{"formula": "RbAgMgCl4", "sg": "I4mm", "xc": "rSCAN", "computed band gap [eV]": 3.0}
{"formula": "Ba4SbICl4", "sg": "Cm", "case": "+1.5% uniaxial strain along [010]", "xc": "PBEsol", "computed band gap [eV]": 1.6}
{"formula": "Al3BN2P2", "sg": "#115", "case": "+2.4% biaxial strain parallel to (001), zero out-of-plane strain", "xc": "HISS", "computed band gap [eV]": 1.7}
{"formula": "Ta4CSb2P", "sg": "#164", "xc": "HSE06", "computed band gap [eV]": 0.0}